Calculated properties

Al3Ni2 [P-3m1], chromium diffusion by exchange with a vacancy, on the Al sublattice, in a pair with one Al vacancy / optB86b-vdW on r²SCAN geometries (remark: not checked against measurements; an upper bound; activation energies built on it missed their lab check) / migration barrier (within the (001) plane): 0.61 eV / upper bound on the migration barrier (in all three dimensions): 1.11 eV / top of the highest hop in which the guest moves (above the lowest guest-vacancy pair): 0.61 eV
Zn-Hf co-doped h-BN-like AlN (16.7% Zn, 16.7% Hf of cation sites), constrained to be planar, epitaxially strained to the (0001) plane of the wurtzite phase at +1% biaxial strain, single Al32Zn8Hf8N48 SQS / r²SCAN+rVV10 (remark: not checked against measurements) / lattice constant a: 3.246 Å / lattice constant c: 4.551 Å
amorphous SiO2 with 4.1 OH/nm², reaction O-H* + O-Ni(C5H5)* → (O)2Ni* + CpH (later ligand exchange; following O-H* + NiCp2 → O-Ni(C5H5)* + CpH; the grafted Ni is bonded to one O and one OH of the surface), 1.45 nm² supercell / rev-vdW-DF2//r²SCAN+rVV10 (remark: r2SCAN+rVV10 missed its lab check on barriers; a higher saddle may lie on the way; a lower path may exist; one patch of a glass that a learned potential made) / activation barrier: 1.28 eV / reverse barrier (from the adsorbed products): 0.61 eV / overall barrier (largest rise from any state to a later one, desorption included): 1.78 eV
cubic Y2O3 [Ia-3], N on O's site next to a vacancy of Y, charge +1, spin 1/2, on the Y site with 6 O at a mean 2.28 Å, about C1 symmetry, nucleus: Y with 6 O at 2.22 to 2.44 Å and 1 N at 2.94 Å, 2.94 Å from the atom with the most spin / r²SCAN on HSE06 geometries / net spin on the atom (in its Voronoi cell): 0.008 electrons
hydroxylated rutile SnO2(110), with 4.7 terminal OH and 4.7 bridging OH per nm², C atom (in C2H6Ga; bonded to 3 H and Ga; one of 2 alike) of the adsorbed product of the step O-H* + GaMe3 → O-GaMe2* + CH4, coverage 0.78 per nm² / HSE06 ΔSCF on r²SCAN+rVV10 geometries (remark: its lab check passed, but had no case like this; the product may have lower forms) / core-level C 1s binding energy (from the vacuum level of the adsorbate-free surface, calibrated to one measured line): 288.66 eV
P21/c Hf0.5Zr0.5O2 with 3.12% of the cations replaced by Ca and 6.25% by Ta, 0 GPa, Zr15Hf14Ta2CaO64 quasirandom supercell, single configuration / hybrid DFT (HSE06) (remark: not checked against measurements) / mean optical permittivity: 4.41
the aqueous cleavage of the Si-H bond of SiH(SiH3)F-H (a cluster model of silicon) by F⁻, 3 further explicit waters, etchant at 1 mol/L, associative path / r²SCAN-D4/SMD//B3LYP-D4 (remark: this method missed its lab check) / Gibbs energy of the reactant complex relative to the separated reactants (25 °C): 24.4 kJ/mol / Gibbs energy of the intermediate relative to the separated reactants (adduct, 25 °C): 1.4 kJ/mol / Gibbs energy of the second transition state relative to the separated reactants (Si-H breaks and H transfer, 25 °C): 70.0 kJ/mol / Gibbs energy of the product complex relative to the separated reactants (25 °C): -80.1 kJ/mol
amorphous Ga-Zn-O with Ga:Zn = 2:1, O atom (bonded to 3 Ga; 2.99 Å from the defect) at an O vacancy (charge 0; the missing O was bonded to 2 Ga and 1 Zn; nearest metals Zn at 1.3 Å, Ga at 1.6 Å, Ga at 2.8 Å, Ga at 3.2 Å and Ga at 3.5 Å) / HSE06 on r²SCAN geometries (remark: such values missed their lab check; a learned potential made the glass; includes a lasting rearrangement of the glass) / quadrupole coupling C_Q of ¹⁷O: 5.40 MHz
amorphous indium gallium zinc oxide with an atomic ratio of In:Ga:Zn = 2:1:3, O atom (bonded to 2 In and 1 Ga; to 3 In and 1 Ga without the defect; 3.93 Å from the defect) at an O vacancy holding one H (charge -1; as H on metal; the missing O was bonded to 2 In, 1 Ga and 1 Zn; nearest metals In at 2.0 Å, In at 2.2 Å, Zn at 2.5 Å, Ga at 3.0 Å and Zn at 3.1 Å) / HSE06 on r²SCAN geometries (remark: such values missed their lab check; a learned potential made the glass; metals trap two of the electrons, and in HSE06 such forms are almost never as stable as charge +1) / quadrupole coupling C_Q of ¹⁷O: 4.24 MHz
P vacancy (V_P) near the heterojunction of pseudomorphic In0.5Ga0.5P with GaAs(001), distance into In0.5Ga0.5P from interface 1: 6.3 Å, first coordination shell of 2 Ga and 2 In / hybrid DFT (HSE06) (remark: one site in one model; this method missed its lab check) / isotropic In-115 hyperfine coupling of the atom with the most spin (charge state -2): 2438.6 MHz
HfO2, tetragonal, S.G. P42/nmc, cation sites 3.12% Ca and 6.25% Ta, 0 GPa, Hf29Ta2CaO64 quasirandom supercell, single configuration / r²SCAN+rVV10 (remark: not checked against measurements; the tetragonal cell is distorted, and is tetragonal only on average) / mean optical permittivity: 4.79
HfSiO4 [I41/amd], B on Si's site next to Ti on Hf's site, charge -1 / DFT (r2SCAN) / Bader charge of O (mean over 2 atoms 4.4 Å from the defect's centre): -1.48 e / Bader charge of Hf (mean over 2 atoms 4.6 Å from the defect's centre): 2.73 e / Bader charge of Si (one atom 4.7 Å from the defect's centre): 3.19 e
Ge(111), with one H on each top Ge atom, etch step (*Ge)GeF3 → *GeF + GeF2(g) (GeF2 leaving; once the site has reacted with 2 HF), 1.25 nm² cell / r²SCAN+rVV10 (remark: may include the relief of strain in an etched pit) / zero-point correction to the reaction energy (to the separated products): -0.06 eV
yttrium-doped cubic SrTiO3 (space group Pm-3m), 12.5% Sr-site substitution, 2.1×10²¹ cm⁻³, periodic arrangement of neutral dopant atoms, cell size and shape as in the undoped r2SCAN bulk / DFT (r2SCAN) (remark: the same calculation in HSE06 missed its lab check; forms that distort the whole host were lower) / change from spin-orbit coupling in the optical effective mass (undoped host with as many electrons in rigid bands): 0.0 %
interstitial H near the interface of amorphous HfO2 on monolayer WSe2, 5.3 Å into the amorphous HfO2 from interface 1, bonded to 1 O at charge +1, bonded to 3 Hf at charge -1 / r²SCAN+rVV10 (remark: one site in one model; one charge is only metastable; the same calculation in HSE06 missed its lab check) / transition level above valence band of monolayer WSe2 (0/-1): -0.26 eV
m-hafnia, Y_Hf–H_i complex, charge +1, spin 1/2, about C1 symmetry, nucleus: O with 3 Hf at 2.04 to 2.16 Å, 2.71 Å from the atom with the most spin / r²SCAN on HSE06 geometries (remark: in a test radical the isotropic part was over 25% off the all-electron value) / isotropic ¹⁷O hyperfine coupling a: -17.2 MHz / axial ¹⁷O hyperfine coupling b (A∥ = a + 2b): -16.3 MHz
lone Co adatom on the Ge-alloyed Ru(0001) surface, with Ge in 25% of top-layer sites / transition-state theory on r²SCAN+rVV10 with PBEsol's prefactor (remark: not checked against measurements; the slab's magnetism may be an artefact; the added element's arrangement is assumed; the prefactor is assumed, and may be tenfold off) / rate per path of exchange with a surface atom (25 °C): 1.4e-05 s⁻¹ / rate per path of exchange with a surface atom (100 °C): 0.043 s⁻¹ / rate per path of exchange with a surface atom (250 °C): 410 s⁻¹ / rate per path of exchange with a surface atom (400 °C): 67000 s⁻¹
4H-silicon carbide [P63mc], B_C–P_C complex, 4H polytype, charge +1, spin 1/2, on the quasi-cubic site of C and the quasi-cubic site of C, about C1 symmetry, nucleus: Si with 3 C at 1.88 to 1.89 Å and 1 B at 1.94 Å, 1.94 Å from the atom with the most spin, mean of 2 alike / PBEsol on HSE06 geometries (remark: the isotropic part lacks core polarization) / isotropic ²⁹Si hyperfine coupling a: 10.9 MHz / axial ²⁹Si hyperfine coupling b (A∥ = a + 2b): 0.31 MHz
the Ti adatom on Si-terminated C49 TiSi2(021), top atoms shifted to the lowest form found in the cut's own cell / DFT-PBEsol (remark: not checked against measurements; uses lower magnetic states in which it wasn't relaxed) / effective formation energy (against the bulk, stoichiometric crystal at 300 °C): 1.49 eV
Pt(111) slab with adsorbed atomic F / detailed balance with unit sticking on RPBE//rev-vdW-DF2 (remark: the same calculation in rev-vdW-DF2 missed its lab check on binding energies) / log10 of the desorption rate constant in s⁻¹ (200 °C): -13.8 / log10 of the desorption rate constant in s⁻¹ (300 °C): -8.9 / log10 of the desorption rate constant in s⁻¹ (400 °C): -5.5
polar orthorhombic Hf0.75Zr0.25O2 (space group 29) with a cation-site Ti fraction of 6.25%, 0 GPa, Hf23Zr7Ti2O64 quasirandom supercell, single configuration / DFT (r2SCAN) / mean static permittivity (at fixed strain): 25.2 / static permittivity along the long axis a (at fixed strain): 21.6 / static permittivity along b (at fixed strain): 27.7 / static permittivity along the polar axis c (at fixed strain): 26.3
fourth transition state in the aqueous cleavage of the Si-N bond of Si(NH2)3-N(SiH3)2 (a cluster model of silicon nitride) by water (helped by acetic acid), 3 further explicit waters, etchant at 1 mol/L, associative path; at this point: Si-N breaks / B3LYP-D4/C-PCM / Si-N distance (bond to the leaving group): 2.438 Å / magnitude of the imaginary frequency: 149 cm-1
fluorinated hexagonal wurtzite (P6_3mc) ZnO(10-10) with 11.9 F/nm², ligand transfer F* + CH3COCl → Cl* + CH3COF, which hands Cl to a top Zn atom (originally bonded to 4 F and 1 O), 1.34 nm² supercell / rev-vdW-DF2//r²SCAN+rVV10 (remark: r2SCAN+rVV10 missed its lab check on barriers; a higher saddle may lie on the way; the barrier may be largely the molecule's release from another site; the surface is metastable, as it has a lower form) / transition-state energy (relative to the separated reactants): -0.21 eV / reverse barrier (from the adsorbed products): 0.66 eV
anatase titanium dioxide, N_O, N↑ − N↓ equivalent to 2 μB at q = +3 and 1 μB at q = +2, higher-lying local minimum at q = +2 / DFT (r2SCAN) (remark: one charge is never the lowest (negative U); the host also self-traps holes; such energies were too low in their lab check) / vertical emission energy if radiative (hole capture at charge +2): 0.21 eV
Co(iPr-amd)2 adsorbed on Si-terminated CoSi2(111) precovered with 4.0 I per nm², 1.49 nm² cell, iPr-amd: N,N'-diisopropylacetamidinate / optB88-vdW//rev-vdW-DF2 (remark: the same calculation in rev-vdW-DF2 missed its lab check on clean surfaces) / adsorption energy (negative if bound): -1.96 eV
B migration along the Σ5 (310)[001] symmetric tilt grain boundary in fcc Ir / DFT-PBEsol (remark: the same calculation in r2SCAN missed its lab check) / segregation energy from its most stable site in bulk Ir (negative if bound): -1.95 eV
clean Cu(100), ordered monolayer of the phosphonic acid C12H24F3O3P (R-PO(OH)2 → RPO3H* + ½ H2, R = 12,12,12-trifluorododecyl), packing density 3.94 molecules/nm², 1 per supercell / r²SCAN+rVV10 on rev-vdW-DF2 geometries (remark: this kind of calculation missed its lab check; such changes were mostly too negative) / change in work function on coating: -0.04 eV
β-Si3N4(0001) with surface densities of 6.0 nm⁻² for NH2 and 6.0 nm⁻² for NH, band of the N-H stretch of weakly hydrogen-bonded NH bonded to Ru and Si (one mode per cell) at the reacting site after the step N-H* + Ru(EtCp)(dmpd) → N-Ru(EtCp)* + Hdmpd (dmpd = 2,4-dimethylpentadienyl), 1.5 nm² surface cell / r²SCAN+rVV10 (remark: such values missed their lab check in r2SCAN+rVV10; the product may have lower forms; rough for a hydrogen-bonded group) / anharmonic wavenumber (Morse estimate): 3362 cm-1
monoclinic zirconium dioxide, Cl_O–Mg_Zr complex, charge 0, spin 1/2, on the O site with 3 Zr at a mean 2.09 Å, about C1 symmetry, nucleus: O with 3 Zr at 2.05 to 2.13 Å, 2.69 Å from the atom with the most spin / DD-PBE0 on HSE06 geometries (remark: this charge is never the stable one) / isotropic ¹⁷O hyperfine coupling a: -5.83 MHz / axial ¹⁷O hyperfine coupling b (A∥ = a + 2b): -5.77 MHz / quadrupole coupling eQVzz/h of ¹⁷O: -0.94 MHz / net spin on the atom (in its Voronoi cell): 0.032 electrons
hydroxylated β-Ga2O3(010) with 5.8 terminal and 5.8 bridging OH/nm², reaction O-ZnMe* + H2O → O-Zn(OH)* + CH4 (co-reactant's ligand exchange; following O-H* + ZnMe2 → O-ZnMe* + CH4; the grafted Zn is bonded to one O and two OH of the surface), 1.37 nm² supercell / HSE06-D3(BJ)//r²SCAN+rVV10 (remark: r2SCAN+rVV10 missed its lab check on barriers) / activation barrier (from the adsorbed state): 1.18 eV / transition-state energy (relative to the separated reactants): 0.41 eV / reverse barrier (from the adsorbed products): 0.52 eV
HZO [Pc], La_Hf–V_O complex, polar orthorhombic phase, Hf and Zr in alternate (001) planes, charge -2, spin 1/2, on the O site with 2 Hf and 1 Zr at a mean 2.11 Å, about C1 symmetry, nucleus: Zr with 7 O at 2.04 to 2.33 Å, 6.19 Å from the atom with the most spin / DD-PBE0 on HSE06 geometries / net spin on the atom (in its Voronoi cell): 0.085 electrons
Si(110) covered with hydrogen except at the reacting site, band of the bend of SiH bonded to Ge and two Si (mixed with the wag of PH2 bonded to Ge; 3 modes per cell) at the reacting site after the step PH3(g) → PH2* + H* (at two bonded surface atoms (bare Ge and bare Ge)), 1.3 nm² surface cell / rev-vdW-DF2 (remark: the product may have lower forms) / harmonic wavenumber (intensity-weighted mean): 610 cm-1